crystal	system	method	remark	shortest Ti-Si distance from the antisite atom [Å]	shortest Ti-Ti distance from the antisite atom [Å]	Bader charge of the Ti antisite atom [e]	Hirshfeld magnetic moment of the Ti antisite atom [μB]	Voronoi volume of the Ti antisite atom [Å³]
substitutional Ti on a Si site at the C54 TiSi2(001)/N-terminated wurtzite AlN(000-1) coincidence interface	most stable site, one antisite atom per 0.79 nm², matched at 4:9 surface cells, rotated by 0.1°, AlN strained by 2.5% and 1.9%, with a the shortest axis and c the longest	DFT (r2SCAN)	an idealized interface, with no sites tried inside the AlN	2.64	2.81	1.21	0.00	16.1